Calculated properties

At the PET-OMat-S+D3(BJ) (machine-learned potential) level, Cd3HgSTe3 (P3m1) shows a formation energy of -0.33 eV/atom.
According to MS0, FeAsTe (P21/c) has a formation energy of -0.32 eV/atom.